Simulation summary

crystal, system, functional, remark, ΔE_mix vs. isostructural 2D HfZrP2Cl2 and 2D HfZrP2I2 [meV per atom]
HfZrP2ICl, sheet, DFT-PBE, doubtful: it includes the strain energy of another functional's geometry, 1.372